low-density a-InGaZnO₄ (ρ = 5.53 g/cm³), H atom (of a hydroxyl; nearest O at 0.993 and 1.74 Å; its O has Zn at 2.09 Å (which has 4 O), Ga at 2.11 Å (5 O), In at 2.15 Å (5 O)) at interstitial H (charge +1; as a hydroxyl; nearest metals Zn at 2.5 Å, In at 2.6 Å, Zn at 2.6 Å, Ga at 2.7 Å and Zn at 2.9 Å) by r2SCAN meta-GGA (remark: such values missed their lab check, which had only other elements; a learned potential made the glass; the structure isn't a minimum in HSE06; includes a lasting rearrangement of the glass) → C_Q(²H) 0.215 MHz, EFG asymmetry parameter η 0.07